Zr₃SiB [Cmcm] was studied in r2SCAN, where its mass density equals 5.751 g/cm3, its mean nearest-neighbor separation equals 2.471 angstrom, its lattice constant a equals 3.638 angstrom, its unit cell dimension b equals 10.93 angstrom, its unit-cell parameter c equals 9.075 angstrom and its average bond length from B to its 6 closest atoms equals 2.393 angstrom. Within r2SCAN, Y₂AgMg [Fm-3m] is found to have a mass density of 5.017 g/cm3, a mean nearest-neighbor separation of 3.218 angstrom, a lattice constant a of 7.431 angstrom and an average bond length from Ag to its 8 closest atoms of 3.218 angstrom.